First-principles data

We ran r2SCAN on La1 Ni1 Pb3 (Cmmm) and found that its formation energy per atom is -0.34 eV atom⁻¹.

We ran r2SCAN on Rh1 Sn4 (P3121) and found that its net magnetic moment μ is 0.00 Bohr magnetons per atom.

When Cs7 O2 Te1 (I4/mmm) is calculated with r²SCAN+rVV10, the net magnetic moment μ is 0.00 Bohr magnetons per atom.

When a (10-2)-oriented Ni1 O18 V11 surface (P1) is calculated with r2SCAN, the surface energy σ is 1.38 J/m^2.

When FeNi2B (Pnma) is calculated with r2SCAN, the shear elastic modulus is 80 GPa and the elastic modulus (E) is 214 GPa.

When CaMn3O6 (P21/c) is calculated with r²SCAN+U, the compression modulus is 134 GPa.

When Ba3 Ga2 O12 Sb2 Sr1 (Pn-3m) is calculated with r2SCAN, the shear elastic modulus is 94 GPa and the elastic modulus (E) is 235 GPa.

We ran RPBE on a (001)-oriented Sn1 Ta3 surface (P4/nmm) (slab: large) and found that its DFT (RPBE) adsorption energy for H* is -0.19 eV.